Calculated properties

[PBEsol] trigonal ordered Ba0.5Sr0.5AgGa [P-3m1, #164]: bulk elastic modulus = 42 GPa
[PBEsol] trigonal Y3TeS2 [P-3m1, #164]: D(E) averaged from about 0.2 eV below to about 0.2 eV above E_F = 0.514 states/eV per atom, unscreened plasma energy averaged over polarisation directions = 4.136 eV, Drude ħω_p (ab-plane component) = 4.419 eV, c-axis unscreened plasma energy = 3.501 eV, direction-averaged ρλ = 16.37 10⁻¹⁶ Ω m², product of resistivity and electron mean free path in the ab plane = 14.74 10⁻¹⁶ Ω m²
[LDA] RhBr3 [C2/m], at 4 GPa (remark: without LO-TO splitting): top zone-centre optical mode = 279 cm^-1
[PET-OMAD-S (machine-learned potential)] tetragonal SnSi5 [I-4m2, #119], +2.4% uniaxial strain parallel to [110]: V/N = 22 Å³ per atom